Computed values

With DD-PBE0 on HSE06 geometries, we obtain for Mo on In's site next to Si on In's site in bixbyite In2O3 (space group Ia-3) (charge +2, spin 1, on the In site with 6 O at a mean 2.19 Å and the In site with 6 O at a mean 2.19 Å, about C1 symmetry, nucleus: In with 6 O at 2.15 to 2.37 Å, 3.3 Å from the atom with the most spin) an e²Qq/h of ¹¹⁵In of 205 MHz and an atomic spin population (Voronoi partitioning) of 0.012 electrons.